{"compound": "BaFeP", "space_group": "P4/nmm", "system": "neutral P vacancy, 24-atom cell", "method": "TM", "density of states within about 0.4 eV of the Fermi level [states/eV per atom]": 0.777, "spin polarisation near the Fermi level [%]": -9.89, "net spin moment of the cell [μB]": 5.131, "largest spin moment on one atom [μB]": 1.699}
{"compound": "triclinic NbS3", "system": "point defect Zr_Nb (site 1 of 2), 1 in 8", "method": "PET-MAD-S 1.6+D3(BJ) (machine-learned potential)", "substitution energy [eV]": -1.73}
{"compound": "rhombohedral Mg4Pd5Bi4", "space_group": "R3m", "method": "r²SCAN", "lattice constant a [Å]": 4.615, "lattice constant c [Å]": 44.87}
{"compound": "tetragonal Fe5Co3PtNi (110) surface", "space_group": "P4mm", "system": "5.8 Å film", "method": "HSE06", "work function [eV]": 4.79}
{"compound": "In2Al5P3As4", "space_group": "R3m", "system": "Si substituting for P (next to 4 Al), 1 in 9", "method": "r2SCAN+D3(BJ)-ATM", "theoretical widest gap near the Fermi level [eV]": 1.477, "theoretical gap between filled and empty levels [eV]": 0.000}
{"compound": "orthorhombic Cd3Zn2Se2Te3 (100) surface", "space_group": "Imm2", "system": "8.7 Å film", "method": "MS-B86bl", "electron affinity [eV]": 3.68}
{"compound": "hexagonal Sc3RhNi2Sn3 (10-10) surface", "space_group": "P-62m", "system": "18.8 Å film", "method": "r2SCAN+rVV10", "surface energy [J/m²]": 1.83}
{"compound": "RbIF", "system": "thin film exposing the (101) face, about 8 Å thick (on the ordered crystal's own axes), with K for the outermost Rb", "method": "HSE06", "theoretical smallest direct gap [eV]": 2.602}
{"compound": "tetragonal KRh2P2 (101) surface", "space_group": "I4/mmm", "system": "11.1 Å film", "method": "PBEsol", "surface energy [J/m²]": 1.11}
{"compound": "tetragonal RuPt9Pd2", "space_group": "P4/mmm", "system": "point defect Al_Pt (site 1 of 4), 1 in 18", "method": "PBEsol", "substitution energy [eV]": -2.41}
{"compound": "hexagonal Cr4AlGeC2", "space_group": "P-6m2", "method": "PBEsol", "density of states within about 0.2 eV of the Fermi level [states/eV per atom]": 0.903, "shear modulus (Hill average) [GPa]": 114.3, "Young's modulus (Hill average) [GPa]": 290.0, "elastic constant C11 [GPa]": 359.2, "elastic constant C12 [GPa]": 118.4, "elastic constant C13 [GPa]": 135.3}
{"compound": "MgPdGa", "system": "(10-10) film, about 8 Å thick (on the ordered crystal's own axes)", "method": "r²SCAN", "theoretical band gap [eV]": 0.00}
{"compound": "rhombohedral Mg2Au4CuSn", "space_group": "R-3m", "system": "point defect Mg_Sn⁰, 32-atom cell", "method": "r²SCAN", "density of states within about 0.4 eV of the Fermi level [states/eV per atom]": 0.270}
{"compound": "Ir3Ge", "space_group": "I4/mcm", "method": "LDA", "theoretical band gap [eV]": 0.00}
{"compound": "trigonal Ga5AlN3As3", "space_group": "P31m", "method": "PBEsol", "formation energy [eV per atom]": -0.20}
{"compound": "tetragonal Fe4Co5 (100) surface", "space_group": "I4/mmm", "system": "8.4 Å film", "method": "r²SCAN", "theoretical band gap [eV]": 0.00}